Computed values

harmonic transition-state theory on RPBE//rev-vdW-DF2 gives the reaction RhCp(CO)2* + H* → Rh(CO)2* + CpH* on Rh(100) (remark: an adsorbate's ring lies on the surface, and has nearly left its metal; the saddle is only one stage's, and another may be higher; DFT didn't follow the whole path) a log10 of the forward rate constant in s⁻¹ (200 °C, per site at unit coverages) of 3.6, a log10 of the forward rate constant in s⁻¹ (300 °C, per site at unit coverages) of 5.2 and a log10 of the forward rate constant in s⁻¹ (400 °C, per site at unit coverages) of 6.4.
harmonic transition-state theory on optB88-vdW//rev-vdW-DF2 predicts that HCOOH* → HCOO* + H* on Mo(110) already carrying 7.1 × 10¹⁴ CO/cm² (1.12 nm² cell) (remark: the same calculation in rev-vdW-DF2 missed its lab check on clean surfaces' barriers; the layer rearranges into a higher form than its reference, and a lower one may exist) has a log10 of the forward rate constant in s⁻¹ (200 °C) of 7.9, a log10 of the forward rate constant in s⁻¹ (300 °C) of 8.8, a log10 of the forward rate constant in s⁻¹ (400 °C) of 9.5 and a log10 of the backward rate constant in s⁻¹ (300 °C, per site at unit coverages) of 0.1.
harmonic transition-state theory on optB88-vdW//rev-vdW-DF2 predicts that the reaction Ru(Me-amd)2(CO)2* + O* → Ru(Me-amd)(CO)2* + CH3NC(CH3)(O)NCH3* on Ru(10-15) precovered with 5.9 O per nm² (1.69 nm² cell, Me-amd: N,N'-dimethylacetamidinate) (remark: the same calculation in rev-vdW-DF2 missed its lab check on clean surfaces' barriers; the layer rearranges into a higher form than its reference, and a lower one may exist; the search may have missed a lower arrangement of the layer; the path's real top is probably higher; only an estimate, as no saddle converged; may be too fast, as any rise to the separated fragments isn't counted) has a log10 of the forward rate constant in s⁻¹ (200 °C, per site at unit coverages) of -3.3, a log10 of the forward rate constant in s⁻¹ (300 °C, per site at unit coverages) of -0.7 and a log10 of the forward rate constant in s⁻¹ (400 °C, per site at unit coverages) of 1.1.
harmonic transition-state theory on rev-vdW-DF2 predicts that the decomposition of chemisorbed or physisorbed Hf(NH)F₄ to surface-bound Hf(NH)F₃ and F on Hf/N-terminated HfN(100) (remark: this method missed its lab check on barriers) has a log10 of the forward rate constant in s⁻¹ (200 °C) of -0.5, a log10 of the forward rate constant in s⁻¹ (300 °C) of 1.9, a log10 of the forward rate constant in s⁻¹ (400 °C) of 3.5 and a log10 of the backward rate constant in s⁻¹ (300 °C, per site at unit coverages) of 5.9.
harmonic transition-state theory on optB88-vdW//rev-vdW-DF2 gives CH₃OH* → CH₃* + OH* on Al/Ru-terminated RuAl(110) (remark: the same calculation in rev-vdW-DF2 missed its lab check on barriers; the path may rise further; only an estimate, as no saddle converged) a log10 of the forward rate constant in s⁻¹ (200 °C) of 4.4, a log10 of the forward rate constant in s⁻¹ (300 °C) of 5.6, a log10 of the forward rate constant in s⁻¹ (400 °C) of 6.4, a log10 of the backward rate constant in s⁻¹ (300 °C, per site at unit coverages) of -3.5 and a log10 of the reaction probability per collision from the gas (300 °C) of -4.7.
harmonic transition-state theory on r2SCAN+rVV10//rev-vdW-DF2 gives the reaction Ir(C2H4)2(acac)* → Ir(C2H4)(acac)* + C2H4* on Ir(111) precovered with 23.0 B per nm² (1.61 nm² cell, acac: acetylacetonate) (remark: the same calculation in rev-vdW-DF2 missed its lab check on clean surfaces' barriers; the layer has a lower arrangement that the search missed; the search may have missed a lower arrangement of the layer; DFT didn't follow the whole path; may be too fast, as any rise to the separated fragments isn't counted) a log10 of the forward rate constant in s⁻¹ (200 °C) of 0.0, a log10 of the forward rate constant in s⁻¹ (300 °C) of 2.0, a log10 of the forward rate constant in s⁻¹ (400 °C) of 3.5 and a log10 of the reaction probability per collision from the gas (300 °C) of 0.0.
harmonic transition-state theory on RPBE//rev-vdW-DF2 gives the reaction Al(iPr-amd)I2* → AlI2* + iPr-amd* on Al-terminated Ni2Al3(10-11) (iPr-amd: N,N'-diisopropylacetamidinate) (remark: the barrier may be far too high, as the path may not begin at the reactant's lowest pose; only an estimate, as no saddle converged; the reactant is unbound in this method, so this means little) a log10 of the forward rate constant in s⁻¹ (200 °C) of 6.1, a log10 of the forward rate constant in s⁻¹ (300 °C) of 7.6 and a log10 of the forward rate constant in s⁻¹ (400 °C) of 8.6.
harmonic transition-state theory on optB88-vdW//rev-vdW-DF2 predicts that the decomposition of chemisorbed or physisorbed CH₃CH to surface-bound CH₃C and H on Si/Ti-terminated Ti₅Si₃(0001) (remark: the same calculation in rev-vdW-DF2 missed its lab check on barriers; the program warned about an electronic state) has a log10 of the forward rate constant in s⁻¹ (200 °C) of 8.6, a log10 of the forward rate constant in s⁻¹ (300 °C) of 9.3, a log10 of the forward rate constant in s⁻¹ (400 °C) of 9.9 and a log10 of the backward rate constant in s⁻¹ (300 °C, per site at unit coverages) of -0.5.